Calculated properties

When Os on Ti's site at the top of the slip by 1/3[-12-10] on (10-10) in Ti (P63/mmc) is calculated with DFT (r2SCAN) (remark: this method probably overstates the magnetism), the magnetic moment of Os at the site nearest the fault plane is 0.00 μ_B and the magnetic moment of Os far from the fault is 0.00 μ_B.